Calculated properties

At the r2SCAN+rVV10 level, Y2ScNi2Bi5 in I-4m2 shows a volume per atom of 25 Å3/atom.

At the r2SCAN+rVV10 level, Zn4PF5 in P2_1 shows a magnetic moment per atom of 0.0 μ_B/atom.

At the DFT (r2SCAN) level, Pd5Ge in C2/m shows a K_0 of 170 GPa.

At the r2SCAN+U level, Cu3(AsO4)2 in P-1 shows a density of 5.08 g cm⁻³ and a decomposition energy ΔE_d (compound minus competing phases) of -18 meV per atom. Measurements on Cu3(AsO4)2 (lammerite, P21/c) find a density of 5.18 g/cm³.